Calculated properties

When CdZnF4 (Cmmm) is calculated with DFT-PBEsol, the Debye characteristic temperature from elastic data is 319.0 K.